Crystal; Space group; System; Functional; Remark; Result
Mg2ZnO3; Immm, no. 71; neutral antisite Zn on the Mg sublattice, under +1.5% of biaxial strain in the (001) plane ({110} on the underlying cubic axes), 30-atom cell, from the pure elements; PBE+D3(BJ); doubtful: it includes the strain energy of another functional's geometry; formation energy 2.75 eV
Ni3Fe; -; (111)-oriented film, about 8 Å thick, with Pd for the outermost Ni; GGA-PBEsol; doubtful; "density of states within about 0.2 eV of the Fermi level 0.953 states/eV per atom; spin polarisation near the Fermi level -12.47 %; largest spin moment on one atom 2.966 μB"
GeSi3C3Sn; Cm, no. 8; -; revTPSS; doubtful: it includes the strain energy of another functional's geometry; formation energy 0.39 eV/atom
AlGa5Te5Se; -; free-standing 2D crystal; PBEsol+D3; -; ionization potential 4.99 eV
NaGaSi2O6; C2/c; -; PBEsol+D3(BJ); doubtful: it includes the strain energy of another functional's geometry; formation energy -2.53 eV/atom
InAlNSb; R3m; neutral In vacancy, 28-atom cell; r²SCAN; -; "mean outward shift of the defect site's first shell of neighbours 0.535 Å; largest shift of a host atom 0.543 Å"
Ti2RuNiSi2; R-3m, no. 166; neutral antisite Ru on the Si sublattice, 24-atom cell; LDA; -; density of states within about 0.4 eV of the Fermi level 0.573 states/eV per atom
CaGaGeH; P3m1, no. 156; (11-20) surface plane, 10.4 Å film; SevenNet-l3i5 (machine-learned potential); -; surface energy 0.66 J/m2
CdHgSSe; P3m1, no. 156; -; Stillinger-Weber (force field); -; bulk modulus 57 GPa
MgS; -; (001)-oriented film, about 10 Å thick, with Sn for the outermost Mg; HSE06@PBE; -; computed band gap 1.31 eV
Ge; I4/mmm, no. 139; (101) surface plane, 10.3 Å film, hydrogen-capped; AM05; -; ionization potential 4.20 eV
In5GaBAlP8; Pm; -; optB88-vdW; doubtful: it includes the strain energy of another functional's geometry; energy of mixing from In5Ga2AlP8 and In5B2AlP8 in the Pm structure 2.138 meV/atom